{"formula": "tetragonal CaMnAsBi", "sg": "I4/mmm", "case": "biaxially strained by +3% in the (001) plane", "xc": "HSE03", "magnetic moment [Bohr magnetons per atom]": 0.00}
{"formula": "monoclinic Nb₃Cr₂N₅", "sg": "C2/m", "xc": "DFT (PBEsol)", "magnetic moment [Bohr magnetons per atom]": 0.53}
{"formula": "rhombohedral Li₂MnV₃O₈", "sg": "R3m", "case": "external pressure of 4 GPa", "xc": "DFT (PBE)", "magnetic moment [Bohr magnetons per atom]": 0.57}
{"formula": "MnCr2O4", "sg": "F-43m", "case": "+1% biaxial strain in the (001) plane", "xc": "DFT (r2SCAN)", "magnetic moment [Bohr magnetons per atom]": 0.86, "lab value": "unstrained MnCr2O4 (phase not stated): saturation moment per atom 0.171 μB (4.2 K, measured at 10 kOe)"}